Formula  Space group  System  Theory  Remark  Result
Ni9Ga3C  P4/mmm  -  PBEsol  doubtful: the average over energy may be far from the value at the Fermi level itself, and can even change the other way  density of states within about 0.4 eV of the Fermi level 0.703 states/eV per atom
trigonal ordered In$_{0.25}$Ga$_{0.75}$Se  No. 156  -  GW (G0W0 from PBE)  -  computed band gap 1.48 eV
rhombohedral Co$_{3}$FeS$_{8}$  No. 148  -2% biaxial strain in the (0001) plane  PBE  -  lattice constant a 7.587 Å; lattice constant c 9.625 Å; density 5.078 g/cm³; mean distance to the nearest neighbour 2.203 Å; shortest distance from S to its first shell of neighbours 2.176 Å; longest distance from S to its first shell of neighbours 2.309 Å
NiTe  -  2D form, on the lattice of CuTe  LDA  -  work function 4.64 eV